Calculated properties

With r²SCAN+rVV10 with HSE06 band edges, we obtain for Ho on Ba's site in Ba2TiS4 [Pnma] (site 4c at 0.02 0.25 0.17, in the growth that favours it most) (remark: further charges may be stable) a formation energy for E_F in the middle of the band gap of 0.93 eV.